Calculated properties

rock-salt TiN (space group Fm-3m); DFT (PBEsol); elastic stiffness constant C44: 168.1 GPa; Poisson's ratio (Voigt–Reuss–Hill average): 0.232; longitudinal sound velocity v_l (polycrystalline): 10.17 km/s; transverse acoustic velocity v_T in polycrystalline form: 6.007 km/s; Debye temperature from elastic constants: 941.3 K [experiment: C44 163 GPa (cubic), Poisson's ratio 0.25, longitudinal speed of sound 9.4 km/s (Brillouin scattering), transverse speed of sound 5.72 km/s (Brillouin scattering), Debye temperature 636 K (B1, calorimetric, computed per mole of metal atoms, not per mole of all atoms, low-temperature specific heat)]